Computed values

Compound, Space group, System, Method, Remark, Result
orthorhombic MoNi₃, Pmmn, with the a axis shorter than b, r2SCAN + Boltzmann transport, this method missed its lab check, ρ_ph along the a axis at 295 K 46.2 μΩ·cm; phonon-limited electrical resistivity along b at 295 K 9.86 μΩ·cm; phonon-limited electrical resistivity along c at 295 K 60.4 μΩ·cm; directionally averaged electron-phonon resistivity at 295 K 21.5 μΩ·cm
orthorhombic TiOsSi, Ima2, "r2SCAN structure, axes c < a < b", PBEsol + Boltzmann transport with a constant mean free path, the same calculation in r2SCAN missed its lab check; a component's sign depends on the scattering that is assumed; so anisotropic that a polycrystal's value can lie far from the mean, "ordinary R_H at 295 K (H ∥ a, low-field limit, negative if electron-like) 2.30 ×10⁻¹⁰ m³/C; ordinary Hall effect (OHE) coefficient in a weak b-axis magnetic field at 295 K (negative for electrons) 4.71 ×10⁻¹⁰ m³/C; low-field ordinary Hall coeff. (295 K, B ∥ c, n-type negative) -8.84 ×10⁻¹⁰ m³/C; direction-averaged ordinary low-field Hall coefficient R_H at 295 K (negative for electrons) -0.609 ×10⁻¹⁰ m³/C"
the aqueous cleavage of the B-N bond of B(OH)2-NHSiH3 (a cluster model of SiBN) by water, -, "3 further explicit waters, in pure water, associative path", PBE0-D3(BJ)/SMD//B3LYP-D4, this method missed its lab check, "ΔG_RC relative to isolated reactants (T = 25 °C) 11.2 kJ/mol; Gibbs free energy of the first intermediate (adduct) relative to the separated reactants at 25 °C 63.0 kJ/mol; G(TS2, 3 H transfers) − G(separated reactants) at 25 °C 72.0 kJ/mol; free energy of intermediate 2 (an adduct) with respect to the isolated reactants at 25 °C 19.6 kJ/mol; Gibbs free energy of TS3 (B-N bond cleavage) relative to the separated reactants at 25 °C 30.4 kJ/mol; Gibbs energy ΔG of the post-reactive complex relative to the reactants at infinite separation (25 °C) -7.4 kJ/mol"
gas-phase ion-pair formation e⁻ + Mo(CO)4(NMe3) → Mo(CO)3(NMe3)⁻ + CO⁺ + e⁻, -, -, PBE0-D3(BJ)//ωB97X-D3(BJ), not checked against measurements, thermochemical threshold at 0 K 14.90 eV
SiCl₃* → SiCl₂* + Cl* step on the Si-terminated PtSi(011) slab (axes b < a < c), -, -, RPBE//rev-vdW-DF2, -, activation energy (E_a) relative to the adsorbed reactant state 0.70 eV
"methylated amorphous SiO2 (a model of SiOCH), with 2.8 Si-CH3 and 1.4 OH per nm², carrying the product of O-H* + MoO2Br2 → O-MoO2Br* + HBr", -, "reaction MoO2Br* + H2 → MoHO2* + HBr, 1.45 nm² cell", r2SCAN+rVV10, one patch of a glass that a learned potential made; the slab may have a lower form, d(Mo–H) of the new bond in the product 1.72 angstrom
clean Mo(110), -, "reaction [C4H9S]* + Mo(PhEt)2 → [C4H9S]Mo(PhEt)* + PhEt (Mo(PhEt)2 = bis(ethylbenzene)molybdenum) at a full inhibitor layer of butanethiol (bound by BuSH → C4H9S* + ½ H2; 5.9 per nm²), less one molecule per cell,, 1.54 nm² cell", r2SCAN+rVV10, "not checked against measurements; from a constrained structure, not a true saddle; its electronic state is in doubt", activation barrier from the adsorbed state 5.59 eV
Sb replacing Si at the Σ5 (310) symmetric tilt boundary about [001] in fluorite-structured CoSi₂, -, one solute atom per 0.89 nm², RPBE, not checked against measurements, impurity segregation energy at the most favourable site with respect to a substitutional lattice site in bulk CoSi₂ (negative = exothermic) -0.72 eV
reaction 5 Mo(N(CH3)2)4(g) + 3 SiH4(g) → Mo5Si3(s) + 16 HN(CH3)2(g) + 4 CH3NCH2(g), -, -, ωB97M(2) with measured sublimation enthalpies and rev-vdW-DF2's formation energy of the solid, the same calculation in ωB97M-V missed its lab check, reaction enthalpy at 298 K -9.19 eV
amorphous HfO₂ with 6.7 OH per 100 Å² of surface, -, "reaction O-H* + HfCp2Cl2 → O-Hf(C5H5)Cl2* + CpH (HfCp2Cl2 = dichlorobis(cyclopentadienyl)hafnium) at a full inhibitor layer of acetylacetone (enol) (bound by Hacac + OH* → C5H7O2* + H2O; 3.3 per nm²), less one molecule per cell,, 1.19 nm² cell, gas at 10 Pa", transition-state theory on r2SCAN+rVV10, "not checked against measurements; from a constrained structure, not a true saddle; one patch of a glass that a learned potential made; with estimated vibrations", "log₁₀ of the Arrhenius prefactor for the surface reaction starting from the adsorbed state, in s⁻¹, at 250 °C 11.6; log10(k/s⁻¹) from the adsorbed state at 250 °C -13.0"
the aqueous equilibrium [Mg(H2O)6]²⁺ + C2H3O2⁻ ⇌ [Mg(C2H3O2)(H2O)5]⁺ + H2O, -, "ligand, in any protonation state: acetate", ωB97M-V/C-PCM//B3LYP-D4 with no outer waters, the same calculation in ωB97M-V/SMD missed its lab check, decadic logarithm of the complexation constant at 25 °C 11.1
surface reaction Al(C₂H₅)I* → Al(C₂H₅)* + I* on the Al-terminated γ-TiAl(110) surface, -, -, rev-vdW-DF2, this method missed its lab check, activation energy (E_a) relative to the adsorbed reactant state 0.03 eV
polar orthorhombic (Pca21) ZrO2 with Sr on 6.25% of the cation sites and compensating vacancies on 3.12% of the O sites, -, "(111) film at -2% biaxial strain, one quasi-random Zr30Sr2O62 cell", r2SCAN+rVV10, not checked against measurements, calculated band gap (counting any defect levels) 4.11 eV
"N₂ adsorbate on a fluorinated m-ZrO₂(1̄11) slab, 18.0 F atoms/nm²", -, "coverage 0.75 per nm², intact", r2SCAN+rVV10, "the surface is metastable, as it has a lower form", minimum N-Zr distance between adsorbate N and surface Zr 2.91 angstrom; maximum change in N–N bond length upon adsorption -0.001 angstrom
one Cr atom on free-standing monolayer 1H-MoS2 with O in place of both S atoms of one column, -, -, RPBE on r2SCAN+rVV10 geometries, not checked against measurements; the path crosses beside the opening; assumes that the spin changes freely, penetration barrier through the sheet from the landing site 2.48 eV
amorphous InGaZnO4 of low density (5.24 g/cm³), -, "O atom (bonded to 2 In, 1 Ga and 1 Zn; 2.40 Å from the defect) at an O vacancy holding one H (charge +1; as H on metal; the missing O was bonded to 2 In, 1 Ga and 1 Zn; nearest metals Ga at 1.8 Å, Zn at 2.0 Å, In at 2.5 Å, In at 3.1 Å and In at 3.7 Å)", LAK on r2SCAN geometries, such values missed their lab check; a learned potential made the glass, C_Q(¹⁷O) 1.65 MHz
a-InGaO (In:Ga = 3:1), -, "O atom (neighbours Ga at 1.78 Å (which has 4 O), In at 2.15 Å (6 O), In at 2.15 Å (5 O); 3.81 Å from the defect) at interstitial H (charge -1; as H on metal; nearest metals In at 1.8 Å, In at 1.9 Å, Ga at 3.1 Å, In at 3.2 Å and In at 3.4 Å)", HSE06 ΔSCF on r2SCAN geometries, "not checked against measurements; a learned potential made the glass; usually not the lowest form at this charge; includes a lasting rearrangement of the glass; without the cell's charged background, about 0.2 eV higher per unit of positive charge", O 1s core-level binding energy shift relative to the O average in the defect-free film -0.07 eV
amorphous indium gallium zinc oxide with an atomic ratio of In:Ga:Zn = 2:3:1, -, "In atom (bonded to 5 O; 3.86 Å from the defect) at an O vacancy holding one H (charge +1; as H on metal; the missing O was bonded to 1 In and 2 Ga; nearest metals Ga at 2.0 Å, In at 2.0 Å, Ga at 2.4 Å, Ga at 3.5 Å and Zn at 3.5 Å)", LAK on r2SCAN geometries, "such values missed their lab check, which had only other elements; a learned potential made the glass", QCC C_Q for In-115 203 MHz
aqueous cleavage of the Si-Si bond of Si(BH3⁻)(SiH3)(OH)-SiH3 (a cluster model of silicon with boron) by water, -, "3 further explicit waters, in pure water, direct path with no adduct", PBE0-D3(BJ)/SMD//B3LYP-D4, this method missed its lab check, "free energy of activation ΔG_act (25 °C, max. rise from reactants or any prior minimum) 114.2 kJ/mol; lg(k/s⁻¹) per bond from Eyring theory in pure H2O at 25 °C -7.2"
gaseous GaMe(PH3), -, name: methyl(phosphine)gallium, ωB97M-V without VV10//ωB97X-D3(BJ), -, μ 1.85 D
Σ5 (001) twist grain boundary in rock-salt ZrN, -, -, PBEsol, not checked against measurements, γ_GB 2.295 J m⁻²
gaseous Hf(OiPr)⁺, -, "singlet, cation of: isopropoxohafnium", ωB97X-D3(BJ), -, E_ZPE 2.687 eV
Ti-doped tetragonal ZrO₂ (P42/nmc) with 12.5% of the cation sites substituted, -, "clamped to the polar phase's (111) plane at -2% biaxial strain, in its own lowest orientation, one quasi-random Zr28Ti4O64 cell", PBEsol, "not checked against measurements; the tetragonal cell is distorted, and is tetragonal only on average", short lattice constant of the pseudocubic cell 5.040 angstrom; length of the middle pseudocubic axis 5.048 angstrom; longest pseudocubic axis 5.201 angstrom
Si atom occupying an Ti site in amorphous Ti₄₇N₃₃O₂₀, -, mean over sites, PBEsol on r2SCAN geometries, not checked against measurements; a learned potential made the glass; some hops differ from the host atom's; sites were chosen for an easy hop of the host's atom, "binding energy with an adjacent titanium vacancy, positive when binding is favorable 0.60 eV; ΔE_a vs Ti self-diffusion, vacancy hop (barrier difference − binding) -0.81 eV"
H interstitial in an amorphous In-Zn mixed oxide (In:Zn = 1:2 by moles of metal), -, "156-atom sample no. 6, Fermi level at the conduction band minimum, against ½H2", HISS, "a learned potential made the glass; the activation energy is too high, to judge by measurements; the highest saddle's energy is only estimated", "formation energy of the most stable site plus percolation barrier for migration, charge +1 0.52 eV"
gas-phase dissociative electron attachment e⁻ + Ga(SiMe3)Cl2 → Ga(SiMe3)Cl⁻ + Cl, -, -, B2GP-PLYP-D3(BJ)//ωB97X-D3(BJ), not checked against measurements, thermochemical threshold at 0 K 2.63 eV
Ru2Al3, I4/mmm, "O migration by the interstitial mechanism, in the slowest direction, along [001]", r2SCAN+rVV10 + harmonic transition-state theory on rescaled r2SCAN geometries and vibrations, not checked against measurements, "log₁₀ D (D in m²/s) at 100 °C -39.5; log₁₀ D (D in m²/s) at 400 °C -24.6; log₁₀ D (D in m²/s) at 800 °C -17.6; Arrhenius activation energy E_a of diffusion at 400 °C 2.48 eV; log10 D_0 (D_0 in m²/s, T = 400 °C) -6.0"
POCl3 adsorbed on bare Cu(111), -, "coverage 1.14 per nm², intact", rev-vdW-DF2, "the same calculation in r2SCAN+rVV10 missed its lab check; at best metastable, as a reacted form is lower in r2SCAN+rVV10", "adsorption energy, negative when adsorption is favourable -0.42 eV"
Sn substituting for Si at the (112)[1-10] symmetric tilt grain boundary in C11b MoSi2, -, one solute atom per 0.82 nm², PBEsol, not checked against measurements, "Rice-Wang change in work of separation per solute atom, solute at its most stable site on either fracture surface (negative if embrittling) -1.23 eV"
"Pca21-phase HfO₂ in which Ce fills adjacent cation planes normal to b in turn, on 6.25% of the cation sites", -, "stress-free, Hf30Ce2O64 cell, uniform polarization reversal with the polar and spacer layers swapping roles", r2SCAN+rVV10, not checked against measurements; another path to the same state is lower, ΔE_sw (switching barrier) 88.5 meV per formula unit
the gas-phase ion-pair formation e⁻ + Te(vinyl)Cl → Te(vinyl)⁺ + Cl⁻ + e⁻, -, -, ωB97M-V//ωB97X-D3(BJ), not checked against measurements, thermochemical threshold at 0 K 7.26 eV
cubic Cd₃In, Pm3̄m, -, PBEsol + Boltzmann transport, the same calculation in r2SCAN missed its lab check; the lattice has imaginary phonons at 295 K in one or more functionals, electron-phonon resistivity ρ_e-ph at T = 295 K 7.87 μΩ·cm; electron-phonon resistivity ρ_e-ph at T = 373 K 9.99 μΩ·cm; electron-phonon resistivity ρ_e-ph at T = 673 K 18.2 μΩ·cm